Computed values

We ran DFT-r2SCAN on Sn at the Rh Σ11 (113) symmetric tilt GB with [1-10] tilt axis (fcc) (one solute atom per 0.84 nm²) (remark: not checked against measurements) and found that its free-surface segregation energy from a substitutional site in bulk Rh (negative if bound) (solute left where the cleavage finds it) is -1.62 eV.